Within PBE, RbPbI2Br (P4/mmm) is found to have a mean electron mass of 0.13 m_e.
Al2AsPO8 (P222, orthorhombic) was studied in PBE+D3(BJ), where its mean electron mass equals 0.67 m_e.